Computed values

Sc2Sr2O5 (C2/m, monoclinic), (001) facet, 11.1 Å thick layer; HISS; computed E_g^dir: 5.298 eV
Sr2Pd4As3 (I-4m2), In substituting for Pd (3-fold site), 1 in 20; r²SCAN; mean density of states in a window of roughly ±0.4 eV centred on E_F: 0.354 states/eV per atom
Cu2GeS2Se (Imm2, orthorhombic), (010) facet, 11.2 Å thick layer; PBEsol; mean density of states in a window of roughly ±0.2 eV centred on E_F: 0.050 states/eV per atom
SnHgCu2Se3S (Cm, monoclinic); AM05 (remark: doubtful: it includes the strain energy of another functional's geometry); alloy formation enthalpy from the I-42m parent compounds Cu2HgSnSe4 and Cu2HgSnS4: 1.834 meV per atom